Computed values

Sc2SbAsO6 in R3m, No. 160 ((10-10) plane strained biaxially by +1.6%, remaining dimensions unchanged) was studied in LDA, where its strain energy per atom equals 4.511 meV per atom and its average in-plane normal stress (+ tensile, − compressive) equals 3.150 GPa.